Simulation summary

| formula | space group | case | method | remark | result |
|---|---|---|---|---|---|
| Mg2SeTe(11-20) surface | #160 | d_slab = 19.7 Å | HSE12 | - | valence band maximum below the vacuum level 6.38 eV |
| Ge5N8Si | #6 | neutral antisite Si on the Ge sublattice (site 5 of 5), 28-atom cell, chemical potentials of the pure elements | PBEsol+D3 | doubtful: it includes the strain energy of another functional's geometry | defect formation enthalpy ΔHf -2.76 eV |
| SrNiSi2 | R3m | (11-20) surface, 5.8 Å film | r2SCAN | - | electronic DOS in a window of about ±0.2 eV centered on the Fermi energy 0.459 states/eV per atom |
| Cd4Se5Sn | #12 | neutral Se-site vacancy (site 3 of 3), 30 atoms/cell | LDA | - | electronic DOS in a window of about ±0.4 eV centered on the Fermi energy 0.164 states/eV per atom |
| LuNaPo2(11-20) surface | #166 | d_slab = 8.8 Å | r2SCAN | - | electron affinity 3.02 eV |
| In3Sc2 | #83 | - | PET-OMAD-S (machine-learned potential) | - | formation energy per atom -0.45 eV per atom |
| Cd3Mg3S2Se4 | #8 | Sb replacing Se (site 2 of 4), 1 in every 12 substituted | r2SCAN+D3(BJ) | - | M_tot per cell 1 μB; maximum spin magnetic moment on a single atom 0.312 μB |
| Se4SiSn2 | #8 | - | HSE06 | - | cell volume per atom 31.5 A^3/atom |
| Al6IrRuTa4 | #164 | - | HSE06 | - | electronic DOS in a window of about ±0.4 eV centered on the Fermi energy 0.424 states/eV per atom |
| CoTl2GeO6 | R3 | - | r2SCAN+rVV10 | - | electronic DOS in a window of about ±0.4 eV centered on the Fermi energy 0.220 states/eV per atom; spin polarisation of the electronic states near the Fermi level -92.38 %; maximum spin magnetic moment on a single atom 2.660 μB |
| WMo3N2 | P-4m2 | neutral N interstitial, 24-atom cell | HSE12s | - | electronic DOS in a window of about ±0.4 eV centered on the Fermi energy 0.408 states/eV per atom |
| Ir5Rh | Amm2 | (110) surface, 4.6 Å film | HSE06 | doubtful: it includes the strain energy of another functional's geometry | surface energy γ 2.85 J/m^2 |
| dipalladium silicide (Pd2Si) | #157 | In replacing Si (site 2 of 2), 1 in every 9 substituted | vdW-DF | doubtful: it includes the strain energy of another functional's geometry | substitutional energy 0.37 eV |
| As7Ga6In | #8 | neutral Ga-site vacancy (site 5 of 6), 42-atom cell, chemical potentials of the pure elements | PBEsol+D3(BJ) | doubtful: it includes the strain energy of another functional's geometry | defect formation enthalpy ΔHf 3.40 eV |
| CaGe2NiRu | #119 | - | r2SCAN | - | electronic DOS in a window of about ±0.2 eV centered on the Fermi energy 0.338 states/eV per atom |
| Mo6Nb5Ti(001) surface | #71 | d_slab = 20.3 Å | PBEsol | - | work function Φ 4.62 eV |
| La2Au2Ga | P4/mbm | (100) surface, 7.9 Å film | r2SCAN | - | surface energy γ 0.94 J/m^2 |
| ScIn2Al2N5 | Imm2 | Cd substituting for Al, 1 in 10 | r2SCAN+rVV10 | - | theoretical widest band gap in the vicinity of the Fermi level 1.513 eV; theoretical E_LUMO − E_HOMO 0.337 eV |
| S3SeW2 | #7 | 2D sheet, 2-layer | HSE06+D3 | - | theoretical minimum direct band gap 1.958 eV |
| HfNb2O8Ta | #47 | - | SevenNet-0 (machine-learned potential) | - | B0 206 GPa |
| Y6RhTe2 | P31m | neutral Y-on-Te antisite, 27-atom cell, from the pure elements | HSE06 | doubtful: it includes the strain energy of another functional's geometry | defect formation enthalpy ΔHf 3.89 eV |
| CaGa2NiRu(100) surface | #119 | d_slab = 8.3 Å | vdW-DF3-opt1 | - | electronic DOS in a window of about ±0.2 eV centered on the Fermi energy 0.562 states/eV per atom |
| Cl4I2K2Te | #139 | - | PBEsol | - | strong-absorption onset (α = 10 μm⁻¹) 2.147 eV; reflectivity at 589 nm 29.20 %; n at 589 nm 3.320; optical extinction coefficient at a wavelength of 589 nm 0.308; n at 193 nm 1.825; optical extinction coefficient at a wavelength of 193 nm 0.499 |
| PdNb2Te6 | - | Mo substituting for Nb in a sheet, 1 in 6 | HSE06 | - | electronic DOS in a window of about ±0.4 eV centered on the Fermi energy 0.197 states/eV per atom |
| Ag3Al8Y3 | #12 | Si replacing Al (5-fold site), 1 in every 16 substituted | PBEsol | - | electronic DOS in a window of about ±0.4 eV centered on the Fermi energy 0.375 states/eV per atom |
| CdMgSSe(100) surface | #31 | d_slab = 4.2 Å | LDA | doubtful: it includes the strain energy of another functional's geometry | surface energy γ 0.46 J/m^2 |
| Al5Mo2Ni | #123 | Re replacing Mo (next to 12 Al), 1 in every 8 substituted | r2SCAN | - | cell parameter a 3.742 Å; c-axis length 8.148 Å; ⟨d⟩ from the doped site to its 12 NNs 2.783 Å; change in cell volume per atom -0.488 % |
| In2MgN6Si2Zn | #1 | - | PBEsol | - | mean clamped-ion dielectric constant 5.648; orientationally averaged refractive index in the long-wavelength limit 2.377 |
| CCaCo | #129 | - | LDA | - | theoretical electronic band gap 0.00 eV |
| Al2BaMgSi(010) surface | #44 | d_slab = 9.2 Å | HISS | - | work function Φ 3.30 eV |
| Hg2SeTe4Zn3 | #160 | - | Stillinger-Weber (force field) | - | B0 50 GPa |
| V6Au | R-3 | (10-10) surface, 12.9 Å film | r2SCAN+D3(BJ)-ATM+SOC | - | electronic DOS in a window of about ±0.2 eV centered on the Fermi energy 1.030 states/eV per atom |